First-principles data

* CaSrCrBiSe6 (space group F-43m, No. 216): DFT-PBE volume 28.5 Å³ per atom
* fluorite MgF2: PET-MAD-S 1.6 (machine-learned potential) lowest optical phonon at the zone centre (negative if imaginary) 272.1 cm⁻¹